Calculated properties

Crystal	Case	Method	Remark	Result
one Pt adatom on free-standing monolayer 1H-MoS$_2$ with two S vacancies, one per face at the closest possible separation, under 2% biaxial tensile strain	-	HSE06+rVV10 on r²SCAN+rVV10 geometries	the same calculation in r2SCAN+rVV10 missed its lab check; the top is a crossing of two electronic states	transition-state energy for penetration relative to the free atom -4.43 eV; relative energy of the pass-through transition state (zero: adatom on pristine sheet) -1.41 eV
glassy MgSiO$_3$	one triplet O2 molecule, most stable location in one simulation box, center-to-nearest-atom distance in undisturbed glass: 2.44 Å, shortest contact: O···Mg 2.62 Å	rev-vdW-DF2 on r²SCAN+rVV10 geometries	not checked against measurements; a learned potential made the glass; bonds of the glass change; the search can miss sites where the gas takes an electron or reacts	solution energy (relative to the free gas, negative if bound) 0.04 eV